{"compound": "monoclinic HfO2", "space_group": "P21/c", "system": "Rh on Hf's site, net spin 1 μB at charge -4 and 0 μB at charge -5", "method": "HISS + one-dimensional multiphonon theory with HSE06 coupling", "remark": "one charge is never the lowest (negative U); the repulsion is overstated; such values missed their lab check badly, and real capture can be far faster", "direct multiphonon capture cross-section at 300 K (electron capture at charge -4) [cm²]": 4e-24}
{"compound": "cubic perovskite SrTiO₃", "system": "Si on the O site", "method": "r²SCAN", "remark": "the perfect host is probably unstable at 0 K", "distance from the Si atom to its nearest neighbour, O (charge +6) [Å]": 1.62, "displacement of the Si atom from the lattice site (charge +6) [Å]": 1.71, "distance from the Si atom to its nearest neighbour, O (charge +4) [Å]": 1.67, "displacement of the Si atom from the lattice site (charge +4) [Å]": 0.92, "distance from the Si atom to its nearest neighbour, O (charge +2) [Å]": 1.71, "displacement of the Si atom from the lattice site (charge +2) [Å]": 0.79}
{"compound": "hexagonal wurtzite Al₀.₆₇Sc₀.₃₃N having Zn on 18.8% of its cation sites and compensating vacancies on 6.25% of its N sites", "system": "stress-free, Al₂₃Sc₁₆Zn₉N₄₅ SQS supercell, one configuration, monodomain", "method": "r²SCAN", "remark": "not checked against measurements", "piezoelectric constant e33 [C/m²]": 2.33, "piezoelectric constant e31 [C/m²]": -0.50, "piezoelectric constant e15 [C/m²]": -0.16, "piezoelectric constant e31,f of a clamped film [C/m²]": -2.11}
{"compound": "amorphous-state AlOF", "system": "reaction Al* + 3 F* + 2 HI(g) → Al vacancy + AlFI2(g) + 2 HF(g) at a top Al atom (originally bonded to 4 F and 2 O), surface: rebuilt, cell area: 1.39 nm²", "method": "RPBE//r²SCAN+rVV10", "remark": "r2SCAN+rVV10 missed its lab check on which materials etch; one site of one small amorphous model", "overall reaction energy per atom removed [eV]": 3.59}